Ru(EtCp)2 adsorbed on Al-terminated RuAl(100) precovered with 6.2 CH3 per nm², 1.61 nm² cell
functional: r2SCAN+rVV10//rev-vdW-DF2
remark: the same calculation in rev-vdW-DF2 missed its lab check on clean surfaces; it binds differently on the clean surface
shift in adsorption energy vs. the clean surface (positive if weaker): -0.18 eV

atomic Si on the Al-terminated γ-TiAl(110) surface, indices of the four-atom cell, 1.5 Si atoms/nm², most stable site
functional: BEEF-vdW on rescaled rev-vdW-DF2 geometries
remark: the same calculation in rev-vdW-DF2 missed its lab check on pure metals; metastable, as a structure with a displaced host atom lies lower
adsorption energy of Si relative to elemental solid Si, negative if exothermic: 0.08 eV

wurtzite BeO (P63mc, no. 186), F–Li complex (F_O–Li_Be), charge 0, atom: F with 3 Be at 1.74 to 1.78 Å and 1 Li at 1.85 Å, part of the defect
functional: r2SCAN ΔSCF
remark: such values missed their lab check, which had only other elements
F 1s XPS chemical shift vs. F on the O site (q = +1): -0.60 eV
initial-state contribution to the F 1s core-level shift relative to substitutional F on the O site in charge state +1: -0.83 eV
final-state screening term in ΔE_B(F 1s) relative to F_O(q = +1): 0.23 eV

the aqueous equilibrium [Ga(H2O)6]³⁺ + C6H8N3O2⁻ ⇌ [Ga(C6H8N3O2)(H2O)3]²⁺ + 3 H2O, ligand, in any protonation state: L-histidinate
functional: r2SCAN-D4/SMD//B3LYP-D4 with no outer waters
remark: the same calculation in ωB97M-V/SMD missed its lab check; the method's mean absolute error on like measurements is 10.1 log units
lg K for complex formation at 25 °C: 29.5

a-InGaZnO (In:Ga:Zn = 1:4:1), O atom (bonded to 3 Ga; 3.63 Å from the defect) at an O vacancy holding one H (charge -1; as H on metal; the missing O was bonded to 2 Ga and 1 Zn; nearest metals Zn at 1.6 Å, Ga at 1.7 Å, Ga at 1.9 Å, Ga at 3.2 Å and Ga at 3.2 Å)
functional: HSE06 on r2SCAN geometries
remark: such values missed their lab check; a learned potential made the glass; metals trap two of the electrons, and in HSE06 such forms are almost never as stable as charge +1
electric quadrupole coupling constant C_Q of the O-17 nucleus: 5.44 MHz

TaC (Fm-3m, no. 225), interstitial I (I_i) diffusion, resting configuration: I substitutes for C and expels it, in I2 gas at 1 bar, ideal dilute solution without compound formation
functional: PBEsol + harmonic transition-state theory on rescaled r2SCAN geometries and vibrations
remark: not checked against measurements; the small cell strains the interstitial, raising its energy; the small cell strains the saddle, raising its energy; a lower path may have been missed
common logarithm of the permeability coefficient in atoms per metre per second at 100 °C: -240.7
common logarithm of the permeability coefficient in atoms per metre per second at 400 °C: -125.7
common logarithm of the permeability coefficient in atoms per metre per second at 800 °C: -72.3

BiSbTe3 (P2/m, no. 10), interstitial Ar (Ar_i), atomically ordered alloy, each species in equilibrium with its pure elemental phase
functional: HSE06
remark: an unsure finite-size correction; a lower state may be missing; not checked against measurements
formation energy (E_F = E_g/2): 2.07 eV
most stable charge state with the Fermi level at midgap: 0.00 e
formation energy (charge 0, Fermi level at VBM): 2.07 eV

H interstitial in amorphous In-Sn-O (In:Sn = 9:1), site-averaged
functional: HSE06 + transition-state theory with r2SCAN prefactors
remark: a learned potential made the glass; not checked against measurements; in r2SCAN it would probably ionise first at some sites; a larger cell would probably lower r2SCAN's barrier at some sites
log₁₀ Γ (Γ in s⁻¹), minimum-barrier H hop between metal sites, charge -1, T = 100 °C: 2.9
log₁₀ Γ (Γ in s⁻¹), minimum-barrier H hop between metal sites, charge -1, T = 250 °C: 5.8
log₁₀ Γ (Γ in s⁻¹), minimum-barrier H hop between metal sites, charge -1, T = 400 °C: 7.4